Task: estimate the hybrid DFT (HSE06) result for a Ga vacancy near the interface of pseudomorphic Al0.5Ga0.5N on GaN(0001) (1.0 Å into the Al0.5Ga0.5N from interface 2, the N face, (000-1), of GaN against Al0.5Ga0.5N, at a site bonded to 4 N) (remark: one site in one model; one charge is only metastable; the defect moves or rebonds away from this site; this method missed its lab check).
Answer: ε(+4/+3) − E_VBM, GaN -0.04 eV, (+4/+3) charge transition level below the CBM of GaN 3.25 eV, ε(+4/+3) − E_VBM, Al0.5Ga0.5N 0.32 eV and (+4/+3) charge transition level below the CBM of Al0.5Ga0.5N 3.82 eV

Q: What does hybrid DFT (HSE06) give for B on C's site next to B on Si's site in 3C-SiC (space group F-43m) (3C polytype, charge -1, spin 1/2, about C3v symmetry, nucleus: Si with 3 C at 1.89 to 1.92 Å and 1 B at 1.93 Å, 1.93 Å from the atom with the most spin, mean of 3 alike) (remark: the isotropic part lacks core polarization)?
A: The isotropic part of the ²⁹Si hyperfine tensor is 11.5 MHz and the axial component b of the ²⁹Si hyperfine tensor (A∥ = a + 2b) is -1.52 MHz.